Calculated properties

r2SCAN+rVV10 gives cation-codoped polar orthorhombic ZrO$_{2}$ containing Zn (6.25% of cation sites) and W (6.25% of cation sites) (zero external stress, one Zr$_{28}$Zn$_{2}$W$_{2}$O$_{64}$ SQS supercell, one domain, index 1 for the long axis and 3 for the polar axis, pointing along P relative to fluorite) a clamped-ion piezoelectric constant e33 of 0.64 C/m², an internal-strain part of the piezoelectric constant e33 of -2.45 C/m² and a clamped-ion elastic constant C33 of 426 GPa. rev-vdW-DF2 gives the band of the Ni-C stretch of C bonded to Ni and O (one mode per cell) at the reacting site after the step Ni(CO)4 → Ni(CO)3* + CO* on clean Rh(111) surface (cell area 1.0 nm²) (remark: the product may have lower forms) a mean length of the stretching bonds of 1.784 Å. B3LYP-D4/C-PCM gives the first intermediate in the aqueous oxidation of the Ge-Si bond of Ge(OH)F2-SiH3 (a cluster model of SiGe) by peracetic acid (3 further explicit waters, etchant at 1 mol/L, multistep oxidation; at this point: with the bond broken and nothing in its place) a Ge-Si distance (bond to the leaving group) of 3.947 Å. optB88-vdW//rev-vdW-DF2 predicts that the reaction Ni(CO)* → Ni* + CO* on Ni/Si-terminated NiSi(010) (axes b < a < c) (remark: the same calculation in rev-vdW-DF2 missed its lab check; the surface itself rearranges; no saddle was found on the path) has an energy of the proposed path's top above the adsorbed reactant of 0.49 eV.